First-principles data

Cd3Hg2ZnTe6 in Cm
functional: PET-MAD-S 1.6 (machine-learned potential)
energy of formation: -0.5 eV per atom

C6N4 in P21/c, at a pressure of 2 GPa
functional: HSE06+D3
calculated smallest direct gap: 3.003 eV